| formula | symmetry | method | remark | ΔE (vs. R-3 phase) [meV/atom] |
|---|---|---|---|---|
| S | P3221 | PET-OMAD-S+D3(BJ) (machine-learned potential) | - | 12.25 |
| lithium niobate | C2/m | WC | doubtful: it includes the strain energy of another functional's geometry | 29.95 |
| Ba2BiTaO6 | C2/m | MACE-MPA-0 (machine-learned potential) | - | -0.16 |